Simulation summary

Formula	Symmetry	Functional	C$_{13}$ [GPa]	C$_{33}$ [GPa]	C$_{44}$ [GPa]	Hill-averaged Poisson ratio
CuGaS$_2$	#166	DFT (PBEsol)	48.94	294.4	4.35	0.385